Compound & Space group & System & observed & Method & Remark & Result \\
\hline
Ti2Al & P-62m & neutral Al vacancy, 36-atom cell & - & DFT-LDA & - & density of states within about 0.4 eV of the Fermi level 1.014 states/eV per atom \\
SrMgPd$_5$P$_2$ & P4/mmm & phosphorus-site selenium, 1/8 substitution & - & AM05 & - & density of states within about 0.4 eV of the Fermi level 0.354 states/eV per atom \\
U$_4$Te$_3$O$_4$ & I4/mmm & oxygen-site nitrogen, N doping level: 25% & - & DFT (r2SCAN) & doubtful: the cell isn't fully relaxed & density of states within about 0.4 eV of the Fermi level 0.860 states/eV per atom; spin polarisation near the Fermi level 99.59 %; net spin moment of the cell 9 μB; largest spin moment on one atom 2.457 μB \\
Ir$_2$Ga & P2/m & iridium-site cobalt (next to 6 Ga and 7 Ir), 1/16 substitution & - & DFT (PBEsol) & - & density of states within about 0.4 eV of the Fermi level 0.617 states/eV per atom \\
Ti$_7$VSi$_8$ & Pmmm & titanium-site hafnium (site 5 of 5), Hf doping level: 14.3% & - & HISS+SOC & - & density of states within about 0.4 eV of the Fermi level 0.376 states/eV per atom \\
CrGe2 & Pnma & - & - & DFT (PBEsol) & - & density of states within about 0.4 eV of the Fermi level 0.326 states/eV per atom; shear modulus (Hill average) 114.9 GPa; Young's modulus (Hill average) 278.1 GPa; Poisson's ratio (Hill average) 0.210; longitudinal speed of sound in a polycrystal 6.329 km/s; transverse speed of sound in a polycrystal 3.835 km/s \\
WRh$_6$Sn & P4/mmm & neutral tungsten vacancy, supercell size: 32 atoms & - & v2-sregTM & - & density of states within about 0.4 eV of the Fermi level 0.854 states/eV per atom \\
Rh$_2$Pt & P$\bar{3}$m1 & - & - & DFT-LDA & - & density of states within about 0.4 eV of the Fermi level 1.552 states/eV per atom \\
Pd5BiAs & P4/mmm & neutral Bi-on-As antisite, 28-atom cell & - & optB88-vdW & - & density of states within about 0.4 eV of the Fermi level 0.526 states/eV per atom \\
CoAu$_2$Cu$_3$Sn$_6$ & P3m1 & neutral copper vacancy (next to 1 Au, 1 Cu and 6 Sn), supercell size: 36 atoms & - & DFT (r2SCAN) & - & density of states within about 0.4 eV of the Fermi level 0.427 states/eV per atom \\
Sr$_3$Au$_2$Sn$_2$ & C2/m & - & - & DFT (r2SCAN) & - & density of states within about 0.4 eV of the Fermi level 0.445 states/eV per atom \\
Au$_7$Cu$_2$ & P$\bar{3}$1m & - & - & DFT (r2SCAN) & - & density of states within about 0.4 eV of the Fermi level 0.266 states/eV per atom \\
Hf$_5$ZrV$_2$N$_8$ & P4mm & hafnium-site bismuth (site 3 of 5), Bi doping level: 10% & - & MGGAC & - & density of states within about 0.4 eV of the Fermi level 0.324 states/eV per atom; spin polarisation near the Fermi level 28.13 %; net spin moment of the cell 7.548 μB; largest spin moment on one atom 1.853 μB \\
Co2Mn3O8 & C2/m & neutral Mn-on-Co antisite, 26-atom cell & - & DFT (PBEsol) & doubtful: the moment doesn't fit the electron count, so bands are partly filled on this k-mesh & density of states within about 0.4 eV of the Fermi level 0.433 states/eV per atom; spin polarisation near the Fermi level 25.82 %; net spin moment of the cell 4.191 μB; largest spin moment on one atom 3.327 μB \\
LaRuPd$_2$Al$_4$ & R$\bar{3}$m & neutral aluminum-on-lanthanum antisite, supercell size: 32 atoms & - & r²SCAN+SOC & - & density of states within about 0.4 eV of the Fermi level 0.409 states/eV per atom \\
ScRuNiSi$_2$ & I$\bar{4}$m2 & neutral ruthenium vacancy, supercell size: 25 atoms & - & DFT (r2SCAN) & - & density of states within about 0.4 eV of the Fermi level 0.443 states/eV per atom \\
TiHf$_2$C$_2$N & P3m1 & neutral titanium vacancy, supercell size: 24 atoms & - & r²SCAN+SOC & - & density of states within about 0.4 eV of the Fermi level 0.211 states/eV per atom \\
CrCuAl$_2$ & P4/mmm & chromium-site titanium, 1/8 substitution & - & DFT (PBEsol) & - & density of states within about 0.4 eV of the Fermi level 0.516 states/eV per atom; spin polarisation near the Fermi level 10.08 %; net spin moment of the cell 8.1 μB; largest spin moment on one atom 1.666 μB \\
3R-NbSe$_2$ & - & niobium-site tantalum, Ta doping level: 25% & - & rVV10 & doubtful: the cells may differ in a second way, such as a distortion that only some of them made, so their differences needn't come from the stated change & density of states within about 0.4 eV of the Fermi level 0.714 states/eV per atom \\
Zr$_3$Ti$_2$Ir$_3$ & P6$_3$/mcm & iridium-site iron, Fe doping level: 16.7% & - & r²SCAN+SOC & - & density of states within about 0.4 eV of the Fermi level 0.928 states/eV per atom \\
fluorite-type PtIn$_2$ & - & indium-site scandium, 1/16 substitution & - & DFT-LDA & - & density of states within about 0.4 eV of the Fermi level 0.441 states/eV per atom \\
Sc$_2$Mo$_2$Cr$_7$Co & P2$_1$ & middle dopant–dopant configuration & - & DFT-LDA & - & density of states within about 0.4 eV of the Fermi level 1.079 states/eV per atom \\
TiMoB$_4$ & P6/mmm & neutral boron vacancy, supercell size: 24 atoms & - & r²SCAN+SOC & - & density of states within about 0.4 eV of the Fermi level 0.294 states/eV per atom \\
Ga2NAs & R3m & C substituting for N, 1 in 7 & - & DFT (PBEsol) & doubtful & density of states within about 0.4 eV of the Fermi level 0.136 states/eV per atom \\
Ba$_2$AuCu$_3$As$_4$ & P$\bar{4}$m2 & - & - & DFT (r2SCAN) & - & density of states within about 0.4 eV of the Fermi level 0.367 states/eV per atom \\
SrMg$_2$Rh$_2$ & I4/mmm & - & - & r²SCAN+D3(BJ)-ATM & - & density of states within about 0.4 eV of the Fermi level 0.466 states/eV per atom \\
Sc$_3$RuAl$_2$ & P4/mmm & ruthenium-site iron, 1/4 substitution & - & optB86b-vdW & - & density of states within about 0.4 eV of the Fermi level 0.429 states/eV per atom \\
Ta2PdS6 & C2/m & Si substituting for S (site 3 of 3), 1 in 18 & - & r²SCAN+rVV10 & - & density of states within about 0.4 eV of the Fermi level 0.212 states/eV per atom \\
Zr$_2$S & P6$_3$/mmc & zirconium-site molybdenum, 1/16 substitution & - & hybrid DFT (HSE06) & - & density of states within about 0.4 eV of the Fermi level 0.453 states/eV per atom \\
MgIrLiZn & F222 & - & - & r²SCAN+rVV10 & - & density of states within about 0.4 eV of the Fermi level 0.303 states/eV per atom \\
TiRh3 & Pm-3m & Re substituting for Ti, 12.5% Re & - & hybrid DFT (HSE06) & - & density of states within about 0.4 eV of the Fermi level 0.460 states/eV per atom \\
MnCo$_2$Sn & Fm$\bar{3}$m & - & ordered moment 4 μB (L2_1, for Mn) & DFT (PBEsol) & - & density of states within about 0.4 eV of the Fermi level 0.450 states/eV per atom; spin polarisation near the Fermi level 48.94 %; largest spin moment on one atom 3.146 μB \\